## Fe2Pt3 (010) surface in Fdd2, no. 43, d_slab = 6.5 Å
MS-PBEl results
workfunction: 4.66 eV

## Sb4SeTe5 (100) surface in Imm2, no. 44, d_slab = 8.7 Å
AM05 results
workfunction: 4.07 eV

## CaCu2In (001) surface in Pmma, no. 51, d_slab = 14.3 Å
HSE results
workfunction: 3.51 eV

## VAu3 (0001) surface in P6_3/mmc, no. 194, d_slab = 9.2 Å
LDA results
remark: not the ground state
workfunction: 5.06 eV

## AlB2-type ScB2 in P6/mmm, (10-11) surface, 8.5 Å film
vdW-DF3-opt2 results
workfunction: 4.10 eV
measured: ScB2 (P6/mmm): work function 2.8 eV (Richardson value, stabilized emission, thermionic emission)

## Co3PtPd (11-20) surface in R3m, no. 160, d_slab = 5.3 Å
r²SCAN results
workfunction: 4.60 eV

## TaMoS2Te2 in Pm, no. 6, sheet, 3 monolayers
rVV10 results
remark: doubtful
workfunction: 4.92 eV

## Y3NiGa3Sn2 in P-62m, (10-10) surface, 18.7 Å film
GGA-PBEsol results
workfunction: 3.47 eV

## LaHg2 in P6/mmm, (11-20) surface, 10.0 Å film
GGA-PBEsol results
workfunction: 3.90 eV

## La2ZnIn in P4/mmm, (110) surface, 13.3 Å film
HSE12 results
workfunction: 3.19 eV

## La2AgCu (110) surface in P4/mmm, no. 123, d_slab = 7.9 Å
r²SCAN results
workfunction: 2.95 eV

## La6RhCo (11-20) surface in R-3, no. 148, d_slab = 10.1 Å
HSE results
workfunction: 2.50 eV

## LaPdIn (10-10) surface in P-62m, no. 189, d_slab = 13.1 Å
r²SCAN results
workfunction: 2.75 eV

## TaRhCoZn (100) surface in I-4m2, no. 119, d_slab = 4.0 Å
HSE12+SOC results
workfunction: 4.75 eV

## FeCo2Pt in I-4m2, (100) surface, 7.2 Å film
BEEF-vdW results
workfunction: 4.86 eV

## ZrAu2Ga (110) surface in Fm-3m, no. 225, d_slab = 7.0 Å
r²SCAN results
workfunction: 4.41 eV

## HfZrSbAs (11-20) surface in P-6m2, no. 187, d_slab = 3.9 Å
r²SCAN results
workfunction: 4.61 eV

## Pt2CuIn (100) surface in I4/mmm, no. 139, d_slab = 6.0 Å
r²SCAN+SOC results
workfunction: 4.76 eV

## WC-type tantalum mononitride (11-20) surface, d_slab = 5.9 Å
r²SCAN results
workfunction: 4.54 eV
measured: TaN (phase not stated): work function 4.3 eV (film, approximate, gate metal)

## Ta2W3Mo2 (10-11) surface in R-3m, no. 166, d_slab = 11.4 Å
r²SCAN results
workfunction: 3.90 eV

## Hf2CSn (11-20) surface in R3m, no. 160, d_slab = 4.9 Å
GGA-PBEsol results
workfunction: 3.45 eV

## BaMnN3 (100) surface in Cmcm, no. 63, d_slab = 4.2 Å
GGA-PBEsol results
workfunction: 2.37 eV

## PtNi2 (010) surface in C2/m, no. 12, d_slab = 7.3 Å
EV93 results
workfunction: 4.50 eV

## SrPtZn (11-20) surface in P-6m2, no. 187, d_slab = 10.8 Å
HSE12s+SOC results
workfunction: 3.07 eV

## Nb8V2Mo (100) surface in C2/m, no. 12, d_slab = 15.1 Å
r²SCAN results
workfunction: 4.01 eV

## Zr2NiCu (100) surface in P2_1/m, no. 11, d_slab = 9.9 Å
vdW-DF-C09 results
workfunction: 3.32 eV

## LaPtPdIn (10-10) surface in P6_3mc, no. 186, d_slab = 4.0 Å
optB86b-vdW results
workfunction: 3.38 eV

## V6Fe7 (10-11) surface in R-3m, no. 166, d_slab = 11.8 Å
r²SCAN results
remark: doubtful
workfunction: 4.01 eV

## Co2PtNi2, (001) film, ~8 Å thick ({110} of the parent tetragonal lattice), outermost Co replaced by Mn
GGA-PBEsol results
workfunction: 3.79 eV

## NbNiSn in F-43m, (110) surface, 12.6 Å film
LDA results
workfunction: 4.58 eV

## CoNi2 (110) surface in C2/c, no. 15, d_slab = 10.6 Å
r²SCAN+rVV10 results
workfunction: 4.62 eV

## In2PSb in P21/m, (010) surface, 5.5 Å film
GGA-PBEsol results
remark: doubtful
workfunction: 4.55 eV